Relaxed structures from a DFT study of interstitial N at the threading edge (a-type) dislocation in AlN (P63mc)

They can include metastable forms and reference structures, such as a clean host or a free molecule. Learned potentials proposed many of the starting structures, and made any amorphous part.

The defect in the dipole's cell (Al340N341, charge +2, net moment 1 μB), relaxed in r2SCAN:
681
Lattice="26.4386 0 -0.0002 1.6211 26.9622 -0.0001 0 0 9.9566" pbc="T T T"
Al 22.206 16.185 0.005
Al 19.328 16.447 -0.001
Al 16.42 16.689 0.002
Al 18.063 19.344 0.027
Al 15.082 19.526 0.007
Al 16.901 22.132 0.008
Al 13.729 22.269 -0.001
Al 22.144 24.454 0
Al 18.75 24.677 0.009
Al 15.457 24.844 0.001
Al 20.006 22.027 0.056
N 8.987 9.054 1.817
N 23.602 19.254 1.791
N 24.183 21.62 1.831
N 22.179 0.132 1.903
N 18.914 0.171 1.912
N 25.474 0.234 1.897
N 2.369 0.42 1.895
N 15.597 0.355 1.909
N 5.691 0.592 1.898
N 12.275 0.557 1.906
N 8.983 0.66 1.903
N 20.567 2.809 1.898
N 23.798 2.821 1.896
N 0.63 2.925 1.895
N 17.324 2.891 1.902
N 3.95 3.099 1.896
N 14.023 3.067 1.903
N 7.314 3.302 1.901
N 10.667 3.289 1.904
N 19.009 5.513 1.894
N 22.185 5.476 1.891
N 25.371 5.518 1.891
N 2.157 5.643 1.894
N 15.805 5.63 1.9
N 12.523 5.846 1.907
N 5.455 5.86 1.903
N 8.984 6.241 1.931
N 20.662 8.189 1.884
N 23.724 8.186 1.882
N 17.621 8.284 1.885
N 26.775 8.279 1.88
N 3.335 8.463 1.876
N 14.633 8.462 1.881
N 6.212 8.747 1.852
N 11.76 8.739 1.856
N 22.197 10.892 1.876
N 25.178 10.949 1.874
N 19.22 10.963 1.88
N 1.683 11.129 1.873
N 16.28 11.141 1.881
N 4.591 11.368 1.867
N 13.378 11.373 1.873
N 7.489 11.614 1.853
N 10.484 11.614 1.855
N 20.733 13.633 1.874
N 23.673 13.618 1.868
N 17.817 13.821 1.882
N 26.584 13.801 1.87
N 3.061 14.022 1.871
N 14.907 14.041 1.882
N 5.989 14.23 1.866
N 11.981 14.237 1.872
N 8.986 14.304 1.866
N 22.219 16.292 1.865
N 19.337 16.481 1.882
N 25.06 16.475 1.863
N 1.535 16.681 1.871
N 16.436 16.716 1.892
N 4.477 16.874 1.873
N 13.491 16.892 1.883
N 7.475 16.977 1.873
N 10.495 16.982 1.877
N 20.892 19.108 1.851
N 26.397 19.32 1.867
N 18.047 19.377 1.909
N 2.892 19.509 1.874
N 15.078 19.543 1.896
N 5.918 19.627 1.878
N 12.047 19.644 1.887
N 8.983 19.673 1.882
N 20.12 21.904 1.912
N 16.907 22.12 1.91
N 27.438 22.052 1.878
N 4.203 22.214 1.886
N 7.388 22.308 1.889
N 10.559 22.326 1.894
N 13.728 22.261 1.902
N 22.154 24.37 1.927
N 25.498 24.469 1.901
N 18.778 24.61 1.921
N 2.422 24.717 1.894
N 15.466 24.816 1.911
N 5.716 24.88 1.894
N 12.208 24.944 1.903
N 8.97 24.965 1.897
N 23.264 20.6 2.14
Al 18.93 2 2.48
Al 22.182 1.961 2.476
Al 25.454 2.05 2.473
Al 2.327 2.217 2.474
Al 15.636 2.163 2.483
Al 5.663 2.398 2.475
Al 12.309 2.367 2.481
Al 8.987 2.476 2.478
Al 20.588 4.618 2.478
Al 23.786 4.628 2.476
Al 0.572 4.725 2.475
Al 17.381 4.698 2.48
Al 3.848 4.889 2.478
Al 14.123 4.864 2.482
Al 7.214 5.096 2.497
Al 10.773 5.083 2.502
Al 19.109 7.313 2.481
Al 22.191 7.274 2.479
Al 25.28 7.316 2.478
Al 1.908 7.436 2.479
Al 16.056 7.428 2.484
Al 4.906 7.625 2.481
Al 13.066 7.616 2.485
Al 7.729 7.929 2.488
Al 10.24 7.922 2.489
Al 20.687 9.978 2.48
Al 23.704 9.974 2.478
Al 17.693 10.079 2.482
Al 26.706 10.07 2.476
Al 3.222 10.258 2.473
Al 14.747 10.261 2.479
Al 6.124 10.519 2.47
Al 11.848 10.516 2.473
Al 8.987 10.752 2.469
Al 19.22 12.743 2.482
Al 22.197 12.663 2.479
Al 25.18 12.724 2.475
Al 1.676 12.918 2.471
Al 16.291 12.935 2.481
Al 4.591 13.15 2.471
Al 13.382 13.16 2.477
Al 7.507 13.362 2.474
Al 10.468 13.363 2.476
Al 20.714 15.391 2.484
Al 23.687 15.367 2.481
Al 17.81 15.604 2.488
Al 26.597 15.577 2.466
Al 3.071 15.804 2.471
Al 14.904 15.83 2.485
Al 6.007 16 2.474
Al 11.968 16.009 2.48
Al 8.987 16.071 2.476
Al 22.216 18.014 2.468
Al 19.378 18.244 2.501
Al 25.08 18.221 2.469
Al 1.5 18.457 2.474
Al 16.495 18.504 2.498
Al 4.447 18.654 2.472
Al 13.528 18.674 2.486
Al 7.466 18.755 2.475
Al 10.506 18.761 2.479
Al 25.999 21.039 2.457
Al 18.383 21.133 2.525
Al 2.675 21.28 2.462
Al 15.258 21.322 2.493
Al 5.83 21.408 2.47
Al 12.12 21.428 2.481
Al 8.979 21.457 2.475
Al 23.863 23.603 2.461
Al 20.378 23.7 2.52
Al 27.266 23.831 2.466
Al 17.051 23.909 2.497
Al 4.119 24 2.47
Al 7.365 24.098 2.474
Al 10.581 24.117 2.479
Al 13.798 24.052 2.485
Al 22.162 26.255 2.482
Al 25.47 26.324 2.465
Al 18.829 26.423 2.492
Al 2.371 26.513 2.472
Al 15.51 26.618 2.485
Al 5.689 26.676 2.473
Al 12.228 26.747 2.48
Al 8.971 26.767 2.476
Al 21.38 20.728 2.62
N 7.698 7.836 4.34
N 10.272 7.83 4.342
N 6.127 10.492 4.35
N 8.987 10.722 4.326
N 7.514 13.344 4.348
N 22.202 17.952 4.316
N 25.024 18.186 4.333
N 18.93 2.011 4.392
N 22.182 1.974 4.387
N 25.456 2.076 4.382
N 2.326 2.244 4.384
N 15.638 2.18 4.394
N 5.665 2.423 4.39
N 12.308 2.388 4.396
N 8.988 2.497 4.393
N 20.589 4.626 4.382
N 23.785 4.639 4.379
N 0.568 4.743 4.379
N 17.386 4.707 4.385
N 3.841 4.91 4.384
N 14.13 4.88 4.389
N 7.225 5.126 4.393
N 10.758 5.113 4.395
N 19.115 7.309 4.373
N 22.192 7.274 4.372
N 25.275 7.316 4.37
N 1.893 7.429 4.366
N 16.072 7.416 4.372
N 4.873 7.6 4.359
N 13.099 7.588 4.364
N 20.685 9.97 4.368
N 23.706 9.968 4.365
N 17.689 10.063 4.369
N 26.711 10.059 4.363
N 3.226 10.24 4.361
N 14.744 10.241 4.368
N 11.846 10.487 4.354
N 19.207 12.725 4.366
N 22.195 12.653 4.362
N 25.191 12.711 4.359
N 1.691 12.9 4.36
N 16.279 12.916 4.371
N 4.603 13.133 4.358
N 13.37 13.139 4.365
N 10.461 13.344 4.351
N 23.695 15.346 4.351
N 20.699 15.364 4.358
N 17.803 15.588 4.376
N 26.611 15.556 4.351
N 3.074 15.795 4.361
N 14.898 15.814 4.375
N 6.011 15.989 4.359
N 11.962 15.996 4.366
N 8.987 16.061 4.36
N 19.4 18.233 4.38
N 1.449 18.459 4.363
N 16.514 18.494 4.389
N 4.427 18.65 4.366
N 13.536 18.668 4.38
N 7.459 18.753 4.368
N 10.507 18.758 4.373
N 18.472 21.144 4.436
N 25.837 21.078 4.38
N 2.625 21.287 4.378
N 15.292 21.327 4.404
N 5.812 21.416 4.378
N 12.131 21.434 4.388
N 8.976 21.465 4.38
N 23.879 23.61 4.37
N 20.407 23.686 4.43
N 27.245 23.849 4.383
N 17.073 23.918 4.411
N 4.106 24.016 4.383
N 7.361 24.114 4.384
N 10.583 24.131 4.388
N 13.808 24.065 4.397
N 22.163 26.259 4.399
N 18.837 26.432 4.405
N 25.474 26.36 4.379
N 2.367 26.539 4.384
N 15.514 26.636 4.399
N 5.687 26.7 4.386
N 8.971 26.787 4.389
N 12.229 26.766 4.393
N 21.557 20.738 4.464
Al 5.445 5.87 4.937
Al 12.533 5.855 4.941
Al 8.984 6.299 4.86
Al 8.987 8.994 4.939
Al 18.902 0.214 4.972
Al 22.181 0.181 4.967
Al 25.495 0.293 4.962
Al 15.586 0.388 4.974
Al 2.38 0.459 4.963
Al 5.697 0.621 4.963
Al 12.269 0.584 4.969
Al 8.983 0.683 4.964
Al 20.564 2.838 4.966
Al 17.317 2.92 4.966
Al 23.803 2.853 4.962
Al 0.638 2.962 4.96
Al 3.954 3.131 4.958
Al 14.019 3.095 4.964
Al 7.315 3.331 4.954
Al 10.664 3.318 4.956
Al 19.011 5.525 4.963
Al 22.186 5.489 4.962
Al 25.37 5.534 4.959
Al 15.812 5.642 4.959
Al 2.151 5.658 4.954
Al 20.662 8.183 4.966
Al 23.724 8.182 4.964
Al 17.621 8.273 4.967
Al 26.775 8.27 4.962
Al 3.332 8.446 4.961
Al 14.637 8.444 4.966
Al 6.217 8.711 4.952
Al 11.755 8.703 4.955
Al 19.209 10.94 4.97
Al 22.195 10.871 4.968
Al 25.188 10.927 4.965
Al 1.7 11.102 4.962
Al 16.267 11.116 4.969
Al 4.607 11.342 4.959
Al 13.364 11.346 4.964
Al 7.502 11.583 4.957
Al 10.473 11.582 4.959
Al 20.714 13.593 4.973
Al 23.681 13.575 4.969
Al 17.796 13.79 4.974
Al 26.611 13.758 4.962
Al 3.084 13.994 4.961
Al 14.887 14.013 4.97
Al 6.008 14.207 4.961
Al 11.965 14.213 4.966
Al 8.988 14.285 4.961
Al 22.196 16.207 4.963
Al 19.318 16.446 4.986
Al 25.096 16.377 4.966
Al 1.553 16.652 4.966
Al 16.419 16.688 4.981
Al 4.493 16.854 4.965
Al 13.479 16.871 4.975
Al 7.482 16.963 4.965
Al 10.491 16.969 4.968
Al 20.901 19.07 5.04
Al 18.057 19.349 5
Al 26.351 19.296 4.981
Al 2.879 19.494 4.97
Al 15.081 19.528 4.988
Al 5.916 19.621 4.968
Al 12.047 19.638 4.976
Al 8.983 19.67 4.969
Al 16.924 22.128 5.006
Al 27.44 22.079 4.979
Al 4.202 22.227 4.968
Al 7.389 22.319 4.967
Al 10.561 22.335 4.972
Al 13.731 22.269 4.981
Al 22.127 24.448 4.981
Al 18.77 24.637 4.994
Al 25.556 24.591 4.963
Al 2.44 24.758 4.966
Al 15.461 24.839 4.981
Al 5.723 24.906 4.965
Al 8.973 24.985 4.967
Al 12.205 24.963 4.972
Al 23.532 18.853 5.083
Al 20.197 21.893 5.085
Al 24.29 21.96 5.082
N 6.212 8.747 6.83
N 11.76 8.739 6.834
N 8.987 9.054 6.796
N 4.591 11.369 6.845
N 7.489 11.614 6.831
N 10.484 11.614 6.834
N 23.676 13.598 6.844
N 26.59 13.792 6.849
N 3.061 14.023 6.849
N 5.99 14.231 6.845
N 8.986 14.304 6.844
N 22.205 16.225 6.822
N 25.073 16.436 6.841
N 26.346 19.324 6.846
N 22.182 0.147 6.883
N 18.913 0.183 6.888
N 25.48 0.249 6.876
N 2.369 0.42 6.874
N 15.6 0.352 6.888
N 5.691 0.591 6.877
N 12.278 0.554 6.885
N 8.984 0.658 6.881
N 20.566 2.814 6.877
N 23.799 2.826 6.874
N 0.633 2.929 6.873
N 17.322 2.894 6.88
N 3.951 3.099 6.874
N 14.023 3.066 6.881
N 7.314 3.302 6.879
N 10.668 3.288 6.882
N 19.008 5.514 6.873
N 22.185 5.476 6.869
N 25.372 5.519 6.869
N 2.159 5.644 6.873
N 15.804 5.631 6.878
N 12.523 5.846 6.885
N 5.456 5.86 6.881
N 8.984 6.241 6.909
N 20.662 8.187 6.862
N 23.724 8.184 6.86
N 17.62 8.282 6.863
N 26.776 8.277 6.858
N 3.336 8.463 6.854
N 14.633 8.462 6.86
N 22.197 10.885 6.854
N 25.18 10.943 6.851
N 19.218 10.957 6.857
N 1.685 11.126 6.852
N 16.28 11.141 6.86
N 13.378 11.373 6.851
N 20.726 13.614 6.85
N 17.817 13.821 6.863
N 14.907 14.042 6.86
N 11.981 14.238 6.85
N 19.342 16.483 6.871
N 1.53 16.683 6.852
N 16.437 16.718 6.87
N 4.475 16.875 6.851
N 13.492 16.892 6.862
N 7.475 16.977 6.851
N 10.495 16.983 6.855
N 20.93 19.111 6.907
N 23.513 19.075 6.869
N 18.063 19.374 6.883
N 2.873 19.508 6.854
N 15.086 19.541 6.875
N 5.911 19.626 6.857
N 12.05 19.643 6.866
N 8.982 19.673 6.861
N 24.056 21.824 6.899
N 27.39 22.044 6.871
N 16.958 22.106 6.908
N 4.188 22.209 6.867
N 7.384 22.307 6.868
N 10.562 22.324 6.873
N 13.742 22.257 6.883
N 22.161 24.422 6.9
N 25.514 24.526 6.874
N 18.798 24.598 6.907
N 2.418 24.716 6.873
N 15.476 24.809 6.892
N 5.713 24.878 6.873
N 12.211 24.941 6.882
N 8.97 24.964 6.876
N 20.292 21.859 6.979
Al 6.124 10.52 7.448
Al 8.987 10.752 7.447
Al 4.592 13.152 7.449
Al 22.173 20.619 7.353
Al 25.85 21.057 7.435
Al 2.643 21.279 7.446
Al 5.822 21.407 7.449
Al 23.864 23.645 7.449
Al 27.251 23.835 7.448
Al 4.114 23.997 7.45
Al 18.928 2.005 7.458
Al 22.182 1.969 7.455
Al 25.457 2.057 7.453
Al 2.328 2.217 7.453
Al 15.637 2.162 7.459
Al 5.663 2.397 7.454
Al 12.31 2.365 7.459
Al 8.988 2.475 7.456
Al 20.587 4.62 7.456
Al 23.787 4.63 7.454
Al 0.574 4.727 7.454
Al 17.38 4.699 7.458
Al 3.849 4.889 7.456
Al 14.123 4.863 7.46
Al 7.214 5.096 7.476
Al 10.774 5.082 7.48
Al 19.108 7.313 7.46
Al 22.191 7.274 7.457
Al 25.281 7.316 7.456
Al 1.909 7.436 7.457
Al 16.055 7.428 7.462
Al 4.907 7.625 7.459
Al 13.066 7.616 7.463
Al 7.729 7.929 7.467
Al 10.24 7.922 7.467
Al 20.685 9.975 7.458
Al 23.705 9.971 7.456
Al 17.691 10.076 7.46
Al 26.708 10.068 7.454
Al 3.223 10.258 7.452
Al 14.747 10.262 7.457
Al 11.848 10.516 7.451
Al 19.214 12.735 7.461
Al 22.195 12.655 7.456
Al 25.184 12.717 7.453
Al 1.679 12.915 7.45
Al 16.291 12.936 7.459
Al 13.381 13.16 7.455
Al 7.507 13.362 7.452
Al 10.468 13.363 7.454
Al 23.689 15.346 7.454
Al 20.706 15.366 7.463
Al 17.811 15.609 7.466
Al 26.601 15.568 7.453
Al 3.068 15.809 7.45
Al 14.906 15.832 7.462
Al 6.005 16.001 7.452
Al 11.968 16.01 7.458
Al 8.987 16.071 7.454
Al 22.192 17.924 7.468
Al 25.024 18.199 7.453
Al 19.407 18.267 7.477
Al 1.463 18.468 7.45
Al 16.512 18.51 7.472
Al 4.434 18.655 7.451
Al 13.534 18.675 7.463
Al 7.462 18.755 7.453
Al 10.507 18.761 7.457
Al 18.521 21.126 7.455
Al 15.288 21.319 7.463
Al 12.127 21.427 7.459
Al 8.978 21.457 7.454
Al 20.424 23.663 7.469
Al 17.073 23.899 7.468
Al 13.805 24.049 7.463
Al 7.364 24.097 7.452
Al 10.583 24.116 7.457
Al 22.159 26.27 7.459
Al 25.476 26.346 7.455
Al 18.838 26.416 7.46
Al 2.37 26.514 7.451
Al 15.515 26.614 7.461
Al 5.688 26.675 7.451
Al 12.229 26.745 7.458
Al 8.971 26.766 7.454
N 25.275 7.316 9.348
N 1.893 7.428 9.345
N 4.873 7.6 9.338
N 13.099 7.589 9.343
N 7.698 7.836 9.318
N 10.272 7.83 9.32
N 20.685 9.969 9.347
N 23.706 9.966 9.344
N 17.688 10.063 9.348
N 26.712 10.058 9.342
N 3.226 10.241 9.34
N 14.744 10.242 9.346
N 6.127 10.492 9.328
N 11.846 10.488 9.332
N 8.987 10.722 9.304
N 22.196 12.649 9.342
N 19.206 12.722 9.346
N 25.193 12.707 9.338
N 1.689 12.901 9.339
N 16.28 12.918 9.349
N 4.602 13.134 9.336
N 13.37 13.14 9.343
N 7.513 13.344 9.327
N 10.46 13.344 9.329
N 23.698 15.334 9.332
N 20.703 15.354 9.343
N 26.602 15.56 9.339
N 3.072 15.796 9.339
N 6.01 15.99 9.337
N 11.962 15.996 9.344
N 8.986 16.061 9.338
N 22.213 17.886 9.329
N 25.018 18.184 9.324
N 1.447 18.46 9.34
N 4.425 18.65 9.344
N 7.458 18.753 9.346
N 22.476 20.645 9.309
N 25.811 21.066 9.347
N 18.93 2.015 9.371
N 22.183 1.974 9.367
N 25.455 2.071 9.363
N 2.325 2.242 9.362
N 15.637 2.186 9.371
N 5.665 2.422 9.368
N 12.307 2.389 9.374
N 8.987 2.497 9.371
N 20.59 4.626 9.361
N 23.785 4.638 9.358
N 0.568 4.741 9.358
N 17.386 4.709 9.364
N 3.841 4.909 9.362
N 14.129 4.881 9.367
N 7.225 5.126 9.371
N 10.757 5.114 9.373
N 19.115 7.309 9.352
N 22.192 7.274 9.35
N 16.071 7.417 9.35
N 17.808 15.595 9.354
N 14.9 15.815 9.353
N 19.415 18.255 9.36
N 16.523 18.497 9.368
N 13.538 18.667 9.358
N 10.507 18.758 9.351
N 18.489 21.132 9.394
N 2.616 21.287 9.358
N 15.292 21.323 9.376
N 5.81 21.416 9.356
N 12.131 21.433 9.365
N 8.976 21.464 9.358
N 23.859 23.623 9.384
N 20.411 23.716 9.403
N 27.235 23.847 9.362
N 17.076 23.92 9.389
N 4.103 24.015 9.361
N 7.36 24.114 9.362
N 10.583 24.131 9.366
N 13.809 24.065 9.374
N 22.159 26.265 9.384
N 25.471 26.344 9.372
N 18.835 26.45 9.377
N 2.365 26.535 9.363
N 15.515 26.638 9.376
N 5.686 26.699 9.364
N 8.971 26.786 9.367
N 12.229 26.766 9.371
Al 24.027 21.792 9.748
Al 8.984 6.299 9.838
Al 23.496 19.066 9.784
Al 22.182 0.178 9.943
Al 25.49 0.283 9.94
Al 2.378 0.456 9.94
Al 5.696 0.62 9.941
Al 12.268 0.585 9.947
Al 8.982 0.683 9.942
Al 20.565 2.838 9.944
Al 17.317 2.922 9.945
Al 23.803 2.851 9.941
Al 0.637 2.959 9.938
Al 3.953 3.13 9.937
Al 14.017 3.098 9.942
Al 7.315 3.331 9.932
Al 10.664 3.318 9.934
Al 19.011 5.525 9.941
Al 22.186 5.489 9.941
Al 25.37 5.533 9.937
Al 15.812 5.643 9.937
Al 2.151 5.657 9.932
Al 5.445 5.87 9.915
Al 12.532 5.856 9.919
Al 20.662 8.183 9.944
Al 23.724 8.181 9.942
Al 17.621 8.273 9.945
Al 26.775 8.27 9.94
Al 3.332 8.446 9.939
Al 14.637 8.445 9.944
Al 6.217 8.711 9.931
Al 11.755 8.703 9.933
Al 8.987 8.994 9.917
Al 19.208 10.939 9.949
Al 22.196 10.869 9.946
Al 25.188 10.925 9.943
Al 1.699 11.103 9.94
Al 16.267 11.117 9.946
Al 4.607 11.342 9.937
Al 13.363 11.346 9.943
Al 7.502 11.583 9.936
Al 10.472 11.583 9.937
Al 23.684 13.571 9.946
Al 26.607 13.763 9.939
Al 3.083 13.995 9.939
Al 14.887 14.013 9.949
Al 6.008 14.207 9.939
Al 11.965 14.213 9.944
Al 8.987 14.285 9.939
Al 25.079 16.404 9.935
Al 1.549 16.656 9.939
Al 4.491 16.855 9.942
Al 7.481 16.964 9.942
Al 10.491 16.969 9.946
Al 26.341 19.301 9.935
Al 2.876 19.495 9.943
Al 5.915 19.621 9.944
Al 8.983 19.67 9.947
Al 27.402 22.065 9.925
Al 4.196 22.226 9.941
Al 7.388 22.319 9.944
Al 10.56 22.334 9.949
Al 25.526 24.548 9.938
Al 2.431 24.751 9.941
Al 5.722 24.905 9.943
Al 8.972 24.985 9.945
Al 12.204 24.963 9.95
Al 18.903 0.22 9.95
Al 15.582 0.398 9.951
Al 20.714 13.587 9.952
Al 17.797 13.793 9.95
Al 13.479 16.871 9.953
Al 20.958 19.035 9.95
Al 12.048 19.637 9.953
